{"formula": "HfO2", "sg": "Pca21", "case": "interstitial Sn, in the lowest form on its migration path", "xc": "hybrid DFT (HSE06)", "remark": "depends on the cell's size; not checked against measurements", "lowest of the three principal elastic dipole components, charge +4, Fermi level pinned to the VBM (positive = lattice dilation) [eV]": 28.2, "intermediate principal value of the elastic dipole tensor (positive = expansive) for charge state +4, Fermi level at the VBM [eV]": 37.6, "elastic dipole tensor, max. principal value (q = +4, E_F at VBM, > 0 for expansion) [eV]": 60.8}